Rh3In5GaTe (space group Fmm2) | DFT-r2SCAN | density 8.82 g/cm³ | energy above competing phases 88 meV/atom | cohesive energy 3.76 eV/atom | states at Fermi level 0.27 per eV per atom
thortveitite (O7Sc2Si2) (space group C2/m, No. 12) | DFT-r2SCAN | density 3.39 g/cm³ | cohesive energy 6.83 eV/atom [experiment: density 3.3 g/cm³ (thortveitite)]